{"formula": "Ba3MoO6", "sg": "#12", "xc": "HSE", "distance from molybdenum to the closest atom in its first coordination shell [Å]": 1.917, "maximum first-shell Mo–neighbour separation r_max [Å]": 1.921}
{"formula": "RuMo3", "sg": "P21/m", "xc": "r²SCAN", "distance from molybdenum to the closest atom in its first coordination shell [Å]": 2.621, "maximum first-shell Mo–neighbour separation r_max [Å]": 3.002}
{"formula": "Nb2MoAl12", "sg": "#8", "xc": "r²SCAN", "distance from molybdenum to the closest atom in its first coordination shell [Å]": 2.585, "maximum first-shell Mo–neighbour separation r_max [Å]": 2.840}